r2SCAN gives K2ZnF4 in I4/mmm a density of 3.41 g/cm³, an energy above competing phases of -5 meV/atom and a cohesive energy of 3.83 eV/atom. PBE predicts that AlHfTaO6 in P-31c has a density of 8.12 g/cm³ and a cohesive energy of 7.06 eV/atom.